First-principles data

Task: estimate the r²SCAN + transition-state theory result for H interstitial in amorphous In-Ga-Zn-O (In:Ga:Zn = 1:4:1) (model 7 (174 atoms/cell)) (remark: a learned potential made the glass; the activation energy is too high, to judge by measurements).
Answer: log10 of the Arrhenius prefactor of the diffusivity in cm²/s for charge +1 between 100 and 400 °C -1.8

Q: What does HSE06 (relaxed in HSE06) + transition-state theory with r²SCAN prefactors give for H interstitial in amorphous In-Ga-Zn-O (In:Ga:Zn = 1:1:4) (model 1 (156 atoms/cell)) (remark: a learned potential made the glass; the activation energy is too high, to judge by measurements)?
A: The log10 of the Arrhenius prefactor of the diffusivity in cm²/s for charge +1 between 100 and 400 °C is -1.5.

Task: estimate the HISS + transition-state theory with r²SCAN prefactors result for H interstitial in amorphous In-Ga-Zn-O (In:Ga:Zn = 4:1:1) (model 7 (174 atoms/cell)) (remark: a learned potential made the glass; the activation energy is too high, to judge by measurements; corrected for the glass's own relaxation).
Answer: log10 of the Arrhenius prefactor of the diffusivity in cm²/s for charge +1 between 100 and 400 °C -1.2

Q: What does HISS + transition-state theory with r²SCAN prefactors give for H interstitial in amorphous In-Ga-Zn-O (In:Ga:Zn = 1:1:2) (model 5 (162 atoms/cell)) (remark: a learned potential made the glass; the activation energy is too high, to judge by measurements)?
A: The log10 of the Arrhenius prefactor of the diffusivity in cm²/s for charge +1 between 100 and 400 °C is -1.2.

Q: What does DD-PBE0 + transition-state theory with r²SCAN prefactors give for H interstitial in amorphous In-Ga-Zn-O (In:Ga:Zn = 3:1:1) (model 5 (168 atoms/cell)) (remark: a learned potential made the glass; the activation energy is too high, to judge by measurements)?
A: The log10 of the Arrhenius prefactor of the diffusivity in cm²/s for charge +1 between 100 and 400 °C is -0.9.

Task: estimate the HSE06 + transition-state theory with r²SCAN prefactors result for oxygen vacancy (V_O) in amorphous gallium zinc oxide with Ga:Zn = 1:5 (model 1 (150 atoms/cell)) (remark: a learned potential made the glass; not checked against measurements).
Answer: log10 of the Arrhenius prefactor of the diffusivity in cm²/s for charge +2 between 100 and 400 °C -1.4

Q: What does HSE06 + transition-state theory with r²SCAN prefactors give for interstitial H in amorphous InGaZnO4 (cooled at 3 K/ps) (168-atom sample no. 1) (remark: a learned potential made the glass; the activation energy is too high, to judge by measurements; corrected for the glass's own relaxation)?
A: The log10 of the Arrhenius prefactor of the diffusivity in cm²/s for charge +1 between 100 and 400 °C is -0.5.